{"compound": "zincblende GaAs", "space_group": "F-43m, #216", "system": "v_As–Be_Ga complex, charge +1, spin 1/2, about Cs symmetry, nucleus: Ga with 4 As at 2.45 to 2.48 Å, 4.04 Å from the atom with the most spin, mean of 2 alike", "method": "r2SCAN on HSE06 geometries", "remark": "this charge is never the stable one; the isotropic part lacks core polarization; in a test radical the isotropic part was over 25% off the all-electron value", "Fermi contact term for ⁶⁹Ga [MHz]": 57.9, "b(⁶⁹Ga) (axial hf term, A∥ = a + 2b) [MHz]": 4.67}
{"compound": "wurtzite GaN", "space_group": "P63mc", "system": "Mn on Ga's site next to interstitial N, charge -1, spin 2, about Cs symmetry, nucleus: Ga with 5 N at 1.93 to 2.03 Å, 3.16 Å from the atom with the most spin", "method": "r2SCAN on HSE06 geometries", "remark": "the isotropic part lacks core polarization; in a test radical the isotropic part was over 25% off the all-electron value", "Fermi contact term for ⁶⁹Ga [MHz]": 23.6, "b(⁶⁹Ga) (axial hf term, A∥ = a + 2b) [MHz]": 1.34}
{"compound": "monoclinic Ga2O3", "system": "Mg_Ga–C_O complex, charge +2, spin 1/2, on the O site with 3 Ga at a mean 1.91 Å and the Ga site with 6 O at a mean 2.00 Å, about C1 symmetry, nucleus: Ga with 4 O at 1.79 to 1.94 Å, 2.67 Å from the atom with the most spin", "method": "PBEsol on HSE06 geometries", "remark": "the isotropic part lacks core polarization", "Fermi contact term for ⁶⁹Ga [MHz]": 82.1, "b(⁶⁹Ga) (axial hf term, A∥ = a + 2b) [MHz]": 5.42}